First-principles data

- cesium zinc bromide CsZnBr3 [No. 12], (0 0 1)-oriented surface, 17.4 Å film: r2SCAN electron affinity χ 2.01 eV
- calcium lanthanum zirconium oxide CaLa2ZrO6 [No. 148], (10-10)-oriented surface, 5.2 Å film: r2SCAN electron affinity χ 1.58 eV
- strontium zinc oxide SrZnO2 [No. 33], (0 1 0)-oriented surface, 10.8 Å film: HISS electron affinity χ 1.29 eV
- HgPF6Br [No. 1], free-standing 2D crystal, 2 layers: r2SCAN+D3(BJ) (remark: doubtful) electron affinity χ 9.69 eV
- ZrO2, (110) film, about 7 Å thick: mBEEF electron affinity χ 2.11 eV
- (1 0 0)-oriented AgInGeO4 surface [No. 82], 10.8 Å film: HSE06 electron affinity χ 5.89 eV
- (1 1 0)-oriented Ba3ZnN2O surface [No. 123], 14.4 Å film: HISS electron affinity χ 1.46 eV
- NaLiO2 [P63/mmc], (11-20) surface, 6.6 Å film: r2SCAN+D4 electron affinity χ 1.45 eV
- GeSbTe3 [No. 148], free-standing 2D crystal, 1 layer: HISS electron affinity χ 3.99 eV
- GdCuO2 [R-3m], (11-20) surface, 5.4 Å film: r2SCAN electron affinity χ 1.71 eV
- magnesium tungsten oxide Mg3WO6 [No. 14], (0 1 0)-oriented surface, 10.6 Å film: rev-vdW-DF2 electron affinity χ 3.20 eV
- CsHSe, thin (100)-oriented layer, about 10 Å thick (on the ordered crystal's own axes), with Na for the outermost Cs: HISS+SOC electron affinity χ 2.04 eV
- (0 1 0)-oriented K2CdSbH surface [No. 11], 4.8 Å film: HSE06 electron affinity χ 1.29 eV
- InGa5TeSe5 [No. 8], free-standing 2D crystal, 2 layers: r2SCAN+D3(BJ) (remark: doubtful) electron affinity χ 3.81 eV
- lanthanum titanium oxide La2Ti2O7, thin (110)-oriented layer, about 12 Å thick (on the ordered crystal's own axes): HSE06 electron affinity χ 1.58 eV
- Bi3InSb2Te9, Vac_Te[0] defect (site 2 of 9) in a sheet, 30-atom cell: LDA (remark: doubtful) electron affinity χ 4.77 eV
- hafnium zirconium titanium sulfide HfZr2TiS8 [No. 6], free-standing 2D crystal, 2 layers: optB88-vdW electron affinity χ 5.89 eV
- MoZnInF6 [P312], (11-20) surface, 11.0 Å film: r2SCAN+rVV10 electron affinity χ 3.37 eV
- tolbachite (CuCl2) [No. 12], free-standing 2D crystal, 1 layer: rev-vdW-DF2 electron affinity χ 6.62 eV
- mercury zinc selenide HgZn3Se4 [No. 156], (11-20)-oriented surface, 8.1 Å film: HISS electron affinity χ 3.80 eV
- (1 0 0)-oriented ScCuSSe surface [No. 12], 12.4 Å film: r2SCAN+D3(BJ) electron affinity χ 3.95 eV
- Mg2Cd2Se3Te [R3m], (11-20) surface, 4.3 Å film: PBEsol electron affinity χ 3.51 eV
- francium sodium aluminum chloride Fr2NaAlCl6 [No. 225], (1 1 0)-oriented surface, 10.9 Å film: sX-LDA electron affinity χ 2.93 eV
- yttrium scandium nitride YSc2N3 [No. 59], (1 0 0)-oriented surface, 6.5 Å film: HSE06 electron affinity χ 1.63 eV